Task: estimate the LDA on r2SCAN+rVV10 geometries result for a vacuum-separated ZrO2 (001) slab containing 8 cation planes and constructed from the tetragonal structure (space group P42/nmc) (indexed on a 3.6 × 3.6 × 5.2 Å cell, with 2 × (O replaced by 2 F) on each face per 26 Å² cell) (remark: not checked against measurements; the film left that phase as it relaxed, and what it became depends on the search).
Answer: area-normalized excess energy ΔE/2A (average of both faces, relative to the crystal and free HF and H2O at 0 K) -1.430 J/m², relative energy (references: monoclinic P21/c bulk, free HF and free H2O, 0 K) -233.6 meV per cation, oxygen-to-fluorine substitution energy of the bare film per O replaced by 2 F (reactant HF, byproduct H2O, negative if favorable) -2.495 eV and absolute value of the vacuum-level discontinuity across the film 0.01 eV